hybrid DFT (HSE06) predicts that tetragonal InLi<sub>2</sub>Y<sub>2</sub> (P4/mbm, #127) (using the Y<sub>2</sub>Cu<sub>2</sub>In cell parameters) has a mean density of states in a window of roughly ±0.2 eV centred on E<sub>F</sub> of 0.940 states/eV per atom.
DFT-LDA predicts that MnP-type vanadium monosulfide (under uniaxial strain of -1.6% in the [100] direction) has a mean density of states in a window of roughly ±0.2 eV centred on E<sub>F</sub> of 0.925 states/eV per atom.